Calculated properties

monoclinic Na15Ba12RhAs16 in Cm by r2SCANh (remark: the magnetic order is undecided) → magnetic moment 0.05 μB per atom
triclinic Mg3Si4O10F2 in P-1 by r2SCAN meta-GGA → magnetic moment 0.00 μB per atom
monoclinic Bi7ReSb24Se48 in Cm by r2SCAN+rVV10 (remark: the magnetic order is undecided) → magnetic moment 0.03 μB per atom
SrPd2Bi2 in P21/m by r2SCAN+rVV10 → magnetic moment 0.00 μB per atom
orthorhombic CaMnGeO4 in Pnma by r2SCAN+U → magnetic moment 0.00 μB per atom
tetragonal UTc2Ni in P4/mmm by r2SCAN meta-GGA → magnetic moment 0.00 μB per atom
orthorhombic LaPdIn2 in Cmcm by r2SCAN meta-GGA → magnetic moment 0.00 μB per atom
Co12Pt17 in I-43m by r2SCAN meta-GGA → magnetic moment 1.10 μB per atom